Simulation summary

HISS run on threefold-coordinated Ga with a dangling bond, bonded to two As and one O, near the interface of Al2O3 on the cation-terminated In0.5Ga0.5As(001) surface, 0.5 Å into the In0.5Ga0.5As from interface 2, the lower cation-terminated (001) face of In0.5Ga0.5As against Al2O3, total charge 0, reaction: Ga-F + H2O → Ga-OH + HF (remark: one path at one site in one model; an end point may not be fully relaxed; the climb out of an intermediate well exceeds this barrier; more than one step, with one saddle converged; the path dips below its start; not checked against measurements) finished: Ea,fwd = 0.50 eV
DFT-r2SCAN run on Ge dangling bond with two Ge and one O back bonds near the Ge(001)/GeO2 interface, 0.9 Å into the Ge from interface 1, total charge 0, reaction: Ge-H + NH3 → Ge-NH2 + H2 (remark: one path at one site in one model; the bonds that change differ from those named; an end point may not be fully relaxed; may include a change elsewhere in the stack; more than one step, with one saddle converged; the path dips below its start; not checked against measurements) finished: Ea,fwd = 1.40 eV
HISS run on a Ge dangling bond (backed by two Ge and one Si) near the interface of SiO2 on relaxed Si0.25Ge0.75(001), 0.5 Å into the Si0.25Ge0.75 from interface 2, total charge 0, reaction: Ge-H → H in one of that atom's back bonds (remark: one path at one site in one model; the same calculation in HSE06 missed its lab check) finished: Ea,fwd = 1.63 eV
HISS run on a regular Si-O bond near the interface of SiO2 on 4H-SiC(11-20), 0.2 Å into the 4H-SiC from interface 1, total charge 0, reaction: Si-O + H2 → Si-H + H-O (remark: one path at one site in one model; not checked against measurements) finished: Ea,fwd = 3.29 eV, reverse barrier = 1.56 eV, reaction energy ΔEr (EFS − EIS) = 1.73 eV
DFT-r2SCAN run on germanium dangling bond with two Si back-bonds and one Ge back-bond near the SiO2/Si0.75Ge0.25(001) interface, Si0.75Ge0.25 relaxed, 1.4 Å into the Si0.75Ge0.25 from interface 1, total charge +1, reaction: Ge-H + H in a bond of the channel → bare Ge + H2 (remark: one path at one site in one model; the reactants have a lower arrangement; the same calculation in HSE06 missed its lab check) finished: Ea,fwd = 0.74 eV, reaction energy ΔEr (EFS − EIS) = -0.04 eV
RPBE run on dangling bond on a silicon atom with two nitrogen and one oxygen nearest neighbors, in the vicinity of the Si2N2O/Si(001) interface, 3.4 Å into the amorphous Si2N2O from interface 2, total charge 0, reaction: Si• + HF → Si-F + H (remark: one path at one site in one model; the released atom ends up bonded, not free; an end point may not be fully relaxed; the climb out of an intermediate well exceeds this barrier; more than one step, with one saddle converged; the reactants have a lower arrangement; not checked against measurements) finished: Ea,fwd = 0.79 eV
r2SCAN+rVV10 run on an O vacancy near the interface of Al-doped HfO2/SiO2 on Si(001), 0.8 Å into the amorphous SiO2 from interface 2, the first interface of SiO2 with HfO2, total charge 0, reaction: Si-Si + H2 → Si-H + H-Si (remark: one path at one site in one model; may include a change elsewhere in the stack; not checked against measurements) finished: Ea,fwd = 2.63 eV, reverse barrier = 2.89 eV, reaction energy ΔEr (EFS − EIS) = -0.26 eV
HSE06+D3(BJ) run on regular Al-O bond near the interface of amorphous Al2O3 on monolayer MoS2, 2.1 Å into the amorphous Al2O3 from interface 1, total charge 0, reaction: among the atoms of Al-O + HF, a step that breaks Al-O, Al-O, Al-O and O-H and forms Al-O, Al-O and O-H (remark: one path at one site in one model; a more direct path may be much lower; may include a change elsewhere in the stack; not checked against measurements) finished: Ea,fwd = 0.49 eV, reverse barrier = 0.83 eV
RPBE run on O vacancy near the interface of an amorphous HfO2 layer on a WS2 monolayer, 6.1 Å into the amorphous HfO2 from interface 1, total charge 0, reaction: the O vacancy + H2 → 2 H on its cations (remark: one path at one site in one model; the H2 is bound to the site; not checked against measurements) finished: Ea,fwd = 0.09 eV, reverse barrier = 1.47 eV, reaction energy ΔEr (EFS − EIS) = -1.38 eV
HISS run on an O vacancy near the interface of amorphous ZrO2 on amorphous Al2O3, 5.4 Å into the amorphous ZrO2 from interface 1, total charge +2, reaction: H in the O vacancy + H on a nearby anion → the vacancy + H2 (remark: one path at one site in one model; not checked against measurements) finished: Ea,fwd = 0.63 eV, reverse barrier = 0.61 eV, reaction energy ΔEr (EFS − EIS) = 0.02 eV
HISS run on Si DB backed by three O atoms near the Si0.5Ge0.5(001)/SiO2 interface, Si0.5Ge0.5 strained to Si, 3.6 Å into the amorphous SiO2 from interface 2, total charge 0, reaction: Si-Cl + H2O → Si-OH + HCl (remark: one path at one site in one model; the reactants have a lower arrangement; not checked against measurements) finished: Ea,fwd = 1.21 eV, reaction energy ΔEr (EFS − EIS) = -0.25 eV
DFT-HSE06 run on •Si≡(Ge,O,Si) dangling bond near the interface of the HfO2/SiO2/Si0.75Ge0.25(001) stack with the Si0.75Ge0.25 strained to Si, 0.6 Å into the Si0.75Ge0.25 from interface 1, the upper (001) face of Si0.75Ge0.25 against SiO2, total charge 0, reaction: Si• + H2O → Si-OH + H (remark: one path at one site in one model; the released atom ends up bonded, not free; an end point may not be fully relaxed; the path dips below its start; not checked against measurements) finished: Ea,fwd = 0.44 eV
DFT-HSE06 run on an O vacancy near the interface of Al2O3 on As-terminated GaAs(001), 2.5 Å into the amorphous Al2O3 from interface 1, the upper As-terminated (001) face of GaAs against Al2O3, total charge +1, reaction: H in the O vacancy → the vacancy + H on a nearby anion (remark: one path at one site in one model; not checked against measurements) finished: Ea,fwd = 2.11 eV
DFT-r2SCAN run on a Ga dangling bond (backed by three N) near the interface of SiO2 on the polar faces of GaN, 0.7 Å into the GaN from interface 1, the Ga face, (0001), of GaN against SiO2, total charge 0, reaction: Ga-H → bare Ga + H on a nearby anion (remark: one path at one site in one model; more than one step, with one saddle converged; not checked against measurements) finished: Ea,fwd = 2.40 eV, reverse barrier = 0.51 eV
HISS run on oxygen vacancy near the Al2O3/Al0.25Ga0.75N(0001) interface, 4.8 Å into the amorphous Al2O3 from interface 1, the Ga face, (0001), of Al0.25Ga0.75N against Al2O3, total charge +2, reaction: H in the O vacancy + H on a nearby anion → the vacancy + H2 (remark: one path at one site in one model; not checked against measurements) finished: Ea,fwd = 1.35 eV, reverse barrier = 0.43 eV, reaction energy ΔEr (EFS − EIS) = 0.92 eV
DFT-HSE06 run on Si dangling bond with two Si and one O back bonds near the Si(001)/Al2O3 interface, 0.6 Å into the Si from interface 2, the lower (001) face of Si against Al2O3, total charge 0, reaction: Si-H + HF → Si-F + H2 (remark: one path at one site in one model; not checked against measurements) finished: Ea,fwd = 0.49 eV, reverse barrier = 1.53 eV, reaction energy ΔEr (EFS − EIS) = -1.04 eV
RPBE run on intact Al-O bond near the Al2O3/4H-SiC interface on the (0001) face, 1.3 Å into the amorphous Al2O3 from interface 1, the Si face, (0001), of 4H-SiC against Al2O3, total charge 0, reaction: Al-O + H2O → Al-OH + H-O (remark: one path at one site in one model; an end point may not be fully relaxed; not checked against measurements) finished: Ea,fwd = 1.17 eV, reverse barrier = 0.37 eV, reaction energy ΔEr (EFS − EIS) = 0.80 eV
DFT-r2SCAN run on a Ge dangling bond (backed by two Ge and one O) near the interface of HfO2 on Ge(001), 0.4 Å into the Ge from interface 2, the lower (001) face of Ge against HfO2, total charge +1, reaction: Ge-H → bare Ge + H in a nearby bond (remark: one path at one site in one model; a route with other bond changes is lower; more than one step, with one saddle converged; a carrier stays in the bands, so the reacting atoms have another charge; not checked against measurements) finished: Ea,fwd = 1.66 eV, reverse barrier = 0.52 eV
DFT-HSE06 run on a-La2O3/a-SiO2 interface with a nearby oxygen vacancy, 5.9 Å into the amorphous SiO2 from interface 1, total charge +1, reaction: Si-H-Si → Si-Si + H on a nearby anion (remark: one path at one site in one model; not checked against measurements) finished: Ea,fwd = 2.33 eV
RPBE run on oxygen vacancy near the SiO2/Si(110) interface, 0.1 Å into the Si from interface 1, total charge 0, reaction: Si-Si + H2 → Si-H + H-Si (remark: one path at one site in one model; not checked against measurements) finished: Ea,fwd = 2.20 eV, reverse barrier = 2.30 eV, reaction energy ΔEr (EFS − EIS) = -0.10 eV
HISS run on a-HfO2/a-SiO2 interface with a nearby oxygen vacancy, 2.9 Å into the amorphous HfO2 from interface 2, total charge +1, reaction: H in the O vacancy → the vacancy + H on a nearby anion (remark: one path at one site in one model; not checked against measurements) finished: Ea,fwd = 3.50 eV
RPBE run on near-interface Ga dangling bond backed by three N, SiO2 on the polar faces of Al0.25Ga0.75N, 0.6 Å into the Al0.25Ga0.75N from interface 1, the metal face, (0001), of Al0.25Ga0.75N against SiO2, total charge 0, reaction: among the atoms of Ga• + H2O, a step that breaks Ga-O and O-H and forms Al-O, Ga-H, Ga-O and Ga-O (remark: one path at one site in one model; a more direct path may be much lower; may include a change elsewhere in the stack; the reactants have a lower arrangement; not checked against measurements) finished: Ea,fwd = 1.47 eV
r2SCAN+rVV10 run on unbroken Al-O bond near the interface between amorphous Al2O3 and SnO(001), 0.4 Å into the amorphous Al2O3 from interface 1, total charge 0, reaction: Al-O + HF → Al-F + H-O (remark: one path at one site in one model; the bonds that change differ from those named; an end point may not be fully relaxed; may include a change elsewhere in the stack; more than one step, with one saddle converged; the path dips below its start; HSE06 and r2SCAN have different tops; not checked against measurements) finished: Ea,fwd = 0.58 eV
DFT-HSE06 run on regular Hf–O bond near the HfO2/Si(001) interface, 1.7 Å into the amorphous HfO2 from interface 1, the upper (001) face of Si against HfO2, total charge 0, reaction: among the atoms of Hf-O + HF, a step that breaks Si-O, O-Hf, O-H and Hf-F and forms Si-F, O-H and O-Hf (remark: one path at one site in one model; a more direct path may be much lower; not checked against measurements) finished: Ea,fwd = 2.44 eV, reverse barrier = 0.99 eV